Calculated properties

We ran DFT (LDA) on Pt5PdTe6S6 (Cm) (remark: doubtful: it includes the strain energy of another functional's geometry) and found that its mixing energy relative to Pt5PdS12 and Pt5PdTe12 in the C2/m structure is 59.14 meV/atom.

When PdPt5Te9S3 (Cm, no. 8) is calculated with BEEF-vdW (remark: doubtful: it includes the strain energy of another functional's geometry), the mixing energy relative to Pt5PdS12 and Pt5PdTe12 in the C2/m structure is 37.00 meV/atom.

When PdPt5Te4S8 (P1, no. 1) is calculated with rev-vdW-DF2, the mixing energy relative to Pt5PdS12 and Pt5PdTe12 in the C2/m structure is 38.38 meV/atom.